Formula	Space group	Case	Theory	Remark	Result
SrScO	P4/nmm	-	r2SCAN meta-GGA	-	ΔE_f -2.01 eV atom⁻¹
ZnAl2S4	Cm	-	r2SCAN meta-GGA	-	ΔE_f -1.07 eV atom⁻¹
TiMn3RuP4	Cmcm, #63	-	r²SCAN+rVV10	-	maximum on-site magnetic moment 2.81 Bohr magnetons; saturation magnetization 0.00 T; magnitude of the spin polarisation of the Fermi-level density of states 0.00 %; FM stabilisation energy against the most favourable competing order -154.6 meV per magnetic atom
Co2TaO5	P-1	-	HSE06 hybrid DFT	-	total magnetic moment per atom 0.00 Bohr magnetons per atom
Na4MgWO6	Fdd2	-	HSE06 hybrid DFT	-	calculated electronic band gap 5.00 eV
Cu2As	Fm-3m, #225	ISPIN = 1	r²SCAN+rVV10	-	ΔE_f 0.02 eV atom⁻¹
HfFe4Si2(010) surface	Pnnm, #58	-	r2SCAN meta-GGA	-	E_surf 2.43 J/m^2
ThNi2Al3(11-21) surface	P6/mmm, #191	ISPIN = 1	r2SCAN meta-GGA	-	work function Φ 3.99 eV
CeSiC2(211) surface	I-42d, #122	-	r2SCAN meta-GGA	-	E_surf 1.40 J/m^2
SrSmCrRuO6	P2/c, #13	-	r2SCAN meta-GGA	4f moments left out	total magnetic moment per atom 0.00 Bohr magnetons per atom
CuCdSbSe3	Cc	-	r²SCAN+rVV10	-	total magnetic moment per atom 0.00 Bohr magnetons per atom
Sn2GeO6	P4222	-	r²SCAN+rVV10	-	total magnetic moment per atom 0.00 Bohr magnetons per atom
TiGeO3	R-3, #148	-	r²SCAN+rVV10	-	ΔE_f -2.48 eV atom⁻¹
PAt3O4	P-1, #2	-	r²SCAN+rVV10	-	total magnetic moment per atom 0.00 Bohr magnetons per atom
Pt3RhO5	P4_2/m, #84	-	r2SCAN meta-GGA	the magnetic order is undecided	total magnetic moment per atom 0.00 Bohr magnetons per atom
SrTiAsF	P4/nmm, #129	-	r²SCAN+U	-	cell volume per atom 20.2 Å³ per atom
Tl5PbSi3	Cmce, #64	-	r2SCAN meta-GGA	-	crystal density 8.98 g/cc; energy relative to competing phases 36 meV/atom; cohesive energy 3.00 eV atom⁻¹; density of states at the Fermi level 0.36 per eV per atom
Cu4MnFeO6	Cm, #8	-	r²SCAN+U	-	ΔE_f -1.18 eV atom⁻¹
CuTiO2(TeO3)	P212121	-	r²SCAN+rVV10	-	total magnetic moment per atom 0.00 Bohr magnetons per atom
YCu3Ru4O12	Im-3, #204	-	r²SCAN+U	-	crystal density 7.02 g/cc; energy relative to competing phases 58 meV/atom; density of states at the Fermi level 0.28 per eV per atom
wurtzite-derived Mg2SbN3	Cmc21	-	HSE06 hybrid DFT	-	calculated electronic band gap 2.73 eV
Sc2B	P-3m1	-	r2SCAN meta-GGA	the magnetic order is undecided	maximum on-site magnetic moment 0.53 Bohr magnetons; saturation magnetization 0.13 T; magnitude of the spin polarisation of the Fermi-level density of states 4 %; FM stabilisation energy against the most favourable competing order 0.0 meV per magnetic atom
Cu2MoO5	C2/m, #12	-	r2SCAN meta-GGA	-	crystal density 4.72 g/cc; energy relative to competing phases 31 meV/atom; cohesive energy 4.85 eV atom⁻¹
SnNbF6	P-1	-	r²SCAN+rVV10	the magnetic order is undecided	total magnetic moment per atom 0.12 Bohr magnetons per atom